1. Ag4CdLa2Mg in P4/mmm: PBEsol formation energy -0.25 eV/atom